Calculated properties

tetragonal lead chlorofluoride (001) on tetragonal tin monoxide (001)
functional: r2SCAN+rVV10 with HSE06 band edges
E<sub>v</sub>(PbClF) - E<sub>v</sub>(SnO): -3.60 eV
E<sub>c</sub>(PbClF) - E<sub>c</sub>(SnO): 0.441 eV

B2 PrCd(110)/CsCl-type TiRe(110) interface
functional: r2SCAN+rVV10
interfacial work of separation: 3.05 J/m^2
smallest cross-interface atomic separation: 2.87 angstrom
work function of PrCd minus that of TiRe: -1.17 eV

rhombohedral PdCoO<sub>2</sub>(0001)/B1 cadmium oxide (100) interface
functional: r2SCAN+rVV10
remark: this method failed a lab check: work of separation
interfacial work of separation: 2.38 J/m^2

Hg<sub>7</sub>CdGa<sub>16</sub>O<sub>32</sub> (#215), carriers: electrons
functional: hybrid DFT (HSE06)
remark: or more
min[E<sub>CB2</sub>(k) − E<sub>CB1</sub>(k)] for k near the CBM (HSE06): 3 eV